Sc3ZrGa12 (space group P4/mmm) / r2SCAN meta-GGA / Sc 3d electron count per atom (filled states) 2.1 / band center ε_3d − E_F of occupied Sc states -2.35 eV / Zr 4d electron count per atom (filled states) 3.3 / band center ε_4d − E_F of occupied Zr states -2.80 eV / Ga 4s electron count per atom (filled states) 1.1 / band center ε_4s − E_F of occupied Ga states -6.54 eV
C20H8S2 (space group P21/c) / r²SCAN+rVV10 / C 2p electron count per atom (filled states) 3.0 / H 1s electron count per atom (filled states) 0.7 / VBM-referenced center of mass of the occupied H 1s partial DOS -6.68 eV / S 3p electron count per atom (filled states) 4.0 / VBM-referenced center of mass of the occupied S 3p partial DOS -4.28 eV
tetragonal SnPd14Mn (space group P4/mmm, tetragonal) / r2SCAN meta-GGA / Sn 5p electron count per atom (filled states) 2.5 / band center ε_5p − E_F of occupied Sn states -4.34 eV
orthorhombic RhNiAs (space group Pnma, orthorhombic) / r2SCAN meta-GGA / As 4p electron count per atom (filled states) 3.6 / band center ε_4p − E_F of occupied As states -5.62 eV
TaNb2Fe5B2 (space group P4/mbm) / r2SCAN meta-GGA / B 2p electron count per atom (filled states) 2.7 / band center ε_2p − E_F of occupied B states -4.21 eV
HfGa2 (space group Cmmm) / r2SCAN meta-GGA / Hf 5d electron count per atom (filled states) 3.3 / band center ε_5d − E_F of occupied Hf states -2.52 eV / Ga 4s electron count per atom (filled states) 1.0 / band center ε_4s − E_F of occupied Ga states -6.74 eV / Ga 4p electron count per atom (filled states) 2.1 / band center ε_4p − E_F of occupied Ga states -3.69 eV
K4U3PuO12 (space group C2/m) / r²SCAN+U / Pu 6d electron count per atom (filled states) 1.4 / VBM-referenced center of mass of the occupied Pu 6d partial DOS -3.63 eV / Pu 5f electron count per atom (filled states) 4.8 / VBM-referenced center of mass of the occupied Pu 5f partial DOS -1.58 eV / O 2p electron count per atom (filled states) 4.7 / VBM-referenced center of mass of the occupied O 2p partial DOS -2.89 eV
tetragonal CdThAs2O8 (space group I-4m2, tetragonal) / r2SCAN meta-GGA / Cd 4d electron count per atom (filled states) 10 / VBM-referenced center of mass of the occupied Cd 4d partial DOS -5.65 eV / Th 6d electron count per atom (filled states) 1.3 / VBM-referenced center of mass of the occupied Th 6d partial DOS -2.99 eV / Th 5f electron count per atom (filled states) 0.6 / VBM-referenced center of mass of the occupied Th 5f partial DOS -1.85 eV